First-principles data

Formula  Symmetry  Case  Theory  Remark  Result
otherwise H-covered C(001)-2×1 (diamond)  -  reaction SiH2(g) → SiH2* (addition to dangling bonds; one Si atom bonds to the bare site) at a bare C atom, neighbouring C atom carrying H, lateral cell area 1.01 nm²  rev-vdW-DF2//r2SCAN+rVV10  not checked against measurements; a structure isn't fully relaxed  product energy referenced to the separated reactants -2.89 eV
H-terminated Ge(100)-(2×1) (one H per dimer atom)  -  recoil ejection of GeH from the surface, 0 K, 1.28 nm² cell, one trajectory: GeH kicked as a whole with 7.703 eV, 25° from the outward normal at random open azimuth, Ge 1.45 Å below the topmost atom, 3 Ge-Ge bonds to the surface  r2SCAN molecular dynamics  -  normal component of the GeH kinetic energy after 13.2 fs 5.45 eV; normal component of the GeH kinetic energy after 28.33 fs 3.59 eV; normal component of the GeH kinetic energy after 45.68 fs 2.19 eV; normal component of the GeH kinetic energy after 69.37 fs 1.38 eV; normal component of the GeH kinetic energy after 99.1 fs 0.87 eV; normal component of the GeH kinetic energy after 134.16 fs 0.66 eV
Si–N bond cleavage in SiF3-NHCH3 (a cluster model of SiCN) by HF in aqueous solution  -  3 additional explicit water molecules, 1 M etchant, associative mechanism  ωB97M-V/C-PCM//B3LYP-D4  this method missed its lab check; the change with temperature is unreliable; ωB97M-V's Si-N barriers are far below those from measured etch rates  lg(k/s⁻¹) per bond from Eyring theory at 80 °C and c(etchant) = 1 mol/L 0.7
H penetration into stepped Rh(211)  -  H coverage 9.9 nm⁻² (7 atoms/cell), the most weakly held atom hopping from its lowest-energy site in the top 2.15 Å to its lowest-energy site 2.15–4.3 Å down, the rest remaining on the surface, no tunneling  BEEF-vdW + harmonic transition-state theory on rescaled rev-vdW-DF2 geometries and vibrations  not checked against measurements  log₁₀(k/s⁻¹) at 200 °C 7.5; log₁₀(k/s⁻¹) at 300 °C 8.4; log₁₀(k/s⁻¹) at 400 °C 9.1
HZO (HfZrO4)  Pc  Pt incorporated on the Hf sublattice, polar orthorhombic phase, Hf and Zr in alternate (001) planes, charge -3, spin 1/2, about C1 symmetry, nucleus: Hf with 7 O at 1.99 to 2.29 Å, 3.21 Å from the atom with the most spin  r2SCAN on HSE06 geometries  this charge is never the stable one  integrated spin magnetization in the atom's Voronoi volume -0.004 electrons
a-InGaZnO (In:Ga:Zn = 10:1:1)  -  Ga atom (neighbours O at 1.85, 1.86, 2.06 and 2.11 Å; H at 1.62 Å; nearest metal In at 3.07 Å; 1.62 Å from the defect) at an O vacancy holding two H (charge 0; as two H on metals; the missing O was bonded to 3 In and 1 Ga; nearest metals Ga at 1.8 Å, In at 2.3 Å, In at 2.4 Å, In at 2.5 Å and In at 3.6 Å)  r2SCAN ΔSCF  not checked against measurements; a learned potential made the glass; includes a lasting rearrangement of the glass  Ga 2p binding energy relative to the average for gallium in the defect-free film -0.01 eV
amorphous In-Ga mixed oxide with a molar In-to-Ga ratio of 1:1  -  Ga atom (neighbours O at 1.82, 1.83, 1.86 and 1.88 Å; nearest metal Ga at 2.78 Å), no defects, quench #7  DFT (r2SCAN)  not checked against measurements; a learned potential made the glass  initial-state ΔBE(Ga 1s) vs. the Ga mean in the defect-free film -0.06 eV
H2O2-induced oxidation in water of the Ge–Si linkage in a GeH(OH)2–SiH3 cluster representing SiGe  -  3 further explicit waters, etchant at 1 mol/L, a second alternative to the lowest path found, multistep oxidation  PBE0-D3(BJ)/SMD//B3LYP-D4  this method missed its lab check; rough, as a constrained structure stands in for a saddle; ωB97M-V's barriers for Ge and SiGe are far above those from measured etch rates  Gibbs free energy barrier at 25 °C (largest rise from the reactants or any preceding minimum) 85.0 kJ/mol
reaction Al(N(CH3)2)Cl* → AlCl* + N(CH3)2* on Al/Cu-terminated θ-CuAl2(101)  -  -  harmonic transition-state theory on rev-vdW-DF2  this method missed its lab check on barriers  log10 of the rate constant of the forward reaction in s⁻¹ at 200 °C 6.0; log10 of the rate constant of the forward reaction in s⁻¹ at 300 °C 7.3; log10 of the rate constant of the forward reaction in s⁻¹ at 400 °C 8.2; base-10 logarithm of the per-site reverse rate constant in s⁻¹ at 300 °C and unit coverages 8.7
theta-aluminum oxide  C2/m  Ga incorporated on the Al sublattice adjacent to Hf incorporated on the Al sublattice, charge 0, spin 1/2, on the Al site with 4 O at a mean 1.77 Å and the Al site with 6 O at a mean 1.93 Å, about C1 symmetry, nucleus: Al with 6 O at 1.83 to 2.00 Å, 3.06 Å from the atom with the most spin  r2SCAN on HSE06 geometries  this charge is never the stable one; the isotropic part lacks core polarization  isotropic hyperfine parameter a for ²⁷Al 50.2 MHz; b(²⁷Al) = (A_∥ − A_iso)/2 1.51 MHz
gas-phase dissociative ionization e⁻ + BMe2(dmae) → BMe2 + dmae⁺ (rearranged) + 2 e⁻  -  dmae: 2-dimethylaminoethoxo  CCSD(T)//ωB97X-D3(BJ)  not checked against measurements  0 K thermochemical limit for the reaction 10.70 eV
free-standing (100) slab of polar orthorhombic (Pca21) HfO2 with 6 cation layers  -  spontaneous polarization along c, 1×2 cell, bare surfaces, co-doped with 1 Nb (on Hf) and 1 N (on O) per 51 Å², dopants in the outermost cation plane  r2SCAN+rVV10  not checked against measurements; the doped film is only metastable  distance between the closest pair of Nb and N atoms 1.89 Å; bond-vector change averaged over bonds far from the dopants 0.01 Å